DFT results

The recoil ejection of SiF from the surface of Si(111), with one H on each top Si atom, then modified (added HF: 0.9 per nm²) (kick along the outward normal to the group SiF as a whole, which has 3 Si-Si bonds to the surface and whose Si lies 1.63 Å below the highest atom, 1.15 nm² cell at 0 K, one trajectory after a recoil of 9.024 eV) was studied in r²SCAN molecular dynamics, where its maximum substrate atom displacement at the moment of SiF escape equals 0.57 Å.